First-principles data

r²SCAN predicts that LaThVN4 (Cmcm, orthorhombic) has a DOS(EF) (with SOC) of 0.08 per eV per atom. r2SCAN+U gives KMgMoF6 (Imma, orthorhombic) a Bader volume averaged over K sites of 22.8 Å3, a Bader volume averaged over Mg sites of 4.4 Å3, a Bader volume averaged over Mo sites of 13.0 Å3 and a Bader volume averaged over F sites of 15.7 Å3. r²SCAN predicts that La2Ir4SnAs3 (P-4m2, tetragonal) has a per-atom electron population of the occupied As(4p) states of 3.4 and a band center ε_4p − EF of occupied As states of -4.88 eV. r²SCAN predicts that Eu2CoAl4Ge2 (I4/mmm, tetragonal) has a net magnetization of 0.00 μ_B/atom.